Simulation summary

SrBeSbH [P3m1] | r²SCAN+rVV10 | compression modulus: 54 GPa
RhZr7O16 [P1] | DFT-r2SCAN | compression modulus: 143 GPa
LaNi3Rh2 [Cmmm] | DFT-r2SCAN | compression modulus: 169 GPa
barium aluminum oxide (BaAl2O4) [P6_322] | r²SCAN+rVV10 | compression modulus: 97 GPa
Cs3Pd2Hg7 [I4/mmm] | DFT-r2SCAN | compression modulus: 22 GPa
tetragonal Fe3B [I-4] | DFT-r2SCAN | compression modulus: 194 GPa
tungsten oxide (W2O5) [P2/m] | DFT-r2SCAN | compression modulus: 208 GPa
Hg2CdTe3 [Cc] | r²SCAN+rVV10 | compression modulus: 43 GPa